Calculated properties

1. am-InGaZnO4, In atom (bonded to 5 O; 2.61 Å from the defect) at interstitial H (charge +1; as a hydroxyl; nearest metals Zn at 2.2 Å, Ga at 2.3 Å, In at 2.4 Å, In at 2.6 Å and Zn at 2.7 Å): r2SCAN (remark: not checked against measurements; a learned potential made the glass; without the cell's charged background, about 0.2 eV higher per unit of positive charge; with the core hole its sign may differ) initial-state indium 1s core-electron binding energy minus its mean value in the film without defects 0.28 eV, ΔE_B(In 1s, initial state) with respect to the same site in the defect-free cell 0.17 eV